First-principles data

Ru3Ni2Al5 [P2/m] by DFT-r2SCAN -> mean separation ⟨d⟩ between nickel and its 14 closest neighbors 2.707 angstrom
quaternary Heusler MnRhCoSn, (110) slab, t_film = 6.4 Å by DFT-HSE06 -> density of states within about 0.2 eV of the Fermi energy 0.423 states/eV per atom, spin polarisation near the Fermi level 4.60 %, largest atomic spin magnetic moment 4.300 Bohr magnetons
Mg3Y3PtPd2 [P31m], Ag substituting for Mg, 1 in 9 by DFT-PBEsol -> density of states within about 0.4 eV of the Fermi energy 0.701 states/eV per atom
BaOsFeO6 [P312], (11-20) slab, t_film = 10.2 Å by DFT-PBEsol (remark: doubtful) -> largest atomic spin magnetic moment 2.616 Bohr magnetons
Cs2As3 [Fmmm] by DFT-HSE06 -> formation enthalpy -0.51 eV per atom
SnGe2SiSe7S [P1] by DFT-r2SCAN -> formation enthalpy -0.40 eV per atom
Cu4Zn3 [R-3], cadmium atom occupying a zinc lattice site, substituted fraction x = 1/12 by DFT-PBEsol -> energy of substitution 0.47 eV
Al3PAs2 [C2], (100) slab, t_film = 17.8 Å by DFT-HSE06 -> calculated smallest valence-to-conduction band gap at the same k-point 1.630 eV
Ga2Al2N3As [P1], germanium atom occupying an arsenic lattice site (next to 1 Al and 3 Ga), substituted fraction x = 1/4 by SOGGA -> density of states within about 0.4 eV of the Fermi energy 0.050 states/eV per atom
Sc2Mn2Ga2C [C2/m], (010) slab, t_film = 8.2 Å by MACE-MPA-0 (machine-learned potential) -> E_surf 1.69 J/m2
In3Ga3Se5Te [P3m1], thallium atom occupying an indium lattice site (site 3 of 3), substituted fraction x = 1/9 by DD-RSH-CAM -> calculated maximum gap around the Fermi energy 1.283 eV, calculated E_LUMO − E_HOMO 1.283 eV
Ti2V3C4 [C2/m] by DFT-r2SCAN -> formation enthalpy -0.80 eV per atom
Ag2HfS2Te [C2/m] by DFT-r2SCAN -> electron band mass 0.88 mₑ
ordered Ta0.25Nb0.75W [Pmmm], molybdenum atom occupying a tungsten lattice site (next to 8 Nb), 12.5% Mo-doped by HISS -> density of states within about 0.4 eV of the Fermi energy 0.609 states/eV per atom
Y3Se2 [R-3c], (10-10) slab, t_film = 7.9 Å by DFT-PBEsol -> E_surf 0.99 J/m2
Sc2CoSiGe [C2/m], (010) slab, t_film = 7.8 Å by r2SCAN+rVV10 -> density of states within about 0.2 eV of the Fermi energy 0.843 states/eV per atom
ordered Cd0.75Zn0.25Se0.75Te0.25 [Cm] by DFT (LDA) (remark: doubtful: the gap is so narrow that the bands may be inverted) -> electron band mass 0.04 mₑ
Pt4Pd5Zn4, (110) film, about 14 Å thick (on the ordered crystal's own axes) by DFT-HSE06 -> workfunction 4.93 eV
CaPt4Au8 [C2/m] by r2SCAN+SOC -> density of states within about 0.4 eV of the Fermi energy 0.456 states/eV per atom
CsClF [I4/mmm], (110) slab, t_film = 6.0 Å by DFT-PBEsol -> conduction band minimum below the vacuum level 2.70 eV
ordered GaTe0.5Se0.5 [P63mc], two-dimensional (2D) nanosheet, 1-layer slab by rev-vdW-DF2 (remark: doubtful) -> conduction band minimum below the vacuum level 4.48 eV
Mg2GeSe4 [I-42m], (101) slab, t_film = 5.2 Å by DFT-HSE06 -> E_surf 0.19 J/m2
Al2BN3 [Amm2] by optPBE-vdW -> atomic volume 11.6 A^3/atom
KCuC2 [P4/mmm] by v2-sregTM -> reciprocal of the direction-averaged inverse hole effective mass 1.125 mₑ
LaAg3Zn2 [P6/mmm], neutral Ag-on-Zn antisite, 36-atom cell, from the pure elements by r2SCAN+SOC (remark: doubtful: it includes the strain energy of another functional's geometry) -> formation energy 0.34 eV
La5Si3O [P63/mcm], boron atom occupying an oxygen lattice site, substituted fraction x = 1/4 by DFT-HSE06 -> energy of substitution 6.78 eV
Rh4PtGa5 [P4/mmm], (110) slab, t_film = 4.1 Å by GAM (remark: doubtful: it includes the strain energy of another functional's geometry) -> E_surf 1.50 J/m2
LiScTi2O6 [R3], Bi substituting for Ti (6-fold site), 1 in 8 by DFT-HSE06 -> calculated maximum gap around the Fermi energy 1.853 eV, calculated E_LUMO − E_HOMO 0.928 eV, net spin magnetic moment per cell 1 Bohr magnetons, largest atomic spin magnetic moment 0.167 Bohr magnetons
delta′-SrSiO3 [P21/c], H substituting for O (site 3 of 6), 1 in 24 by DFT-PBEsol -> net spin magnetic moment per cell 1 Bohr magnetons, largest atomic spin magnetic moment 0.095 Bohr magnetons
rock-salt CeSb, (001) slab, t_film = 9.4 Å by PBEsol+SOC -> E_surf 0.69 J/m2
Sr2Bi2O5 [P21/m], germanium atom occupying a bismuth lattice site (site 2 of 2), substituted fraction x = 1/8 by DFT-HSE06 -> cell parameter a 7.466 angstrom, length of lattice vector b 6.150 angstrom, unit-cell parameter c 7.637 angstrom, avg. dopant–NN distance (3 neighbors) 1.772 angstrom, relative variation of the volume per atom -1.317 %
ordered Sn0.5Ge0.5S0.75Se1.25 [Pm], two-dimensional (2D) nanosheet, 3L by MVS -> calculated smallest valence-to-conduction band gap at the same k-point 1.102 eV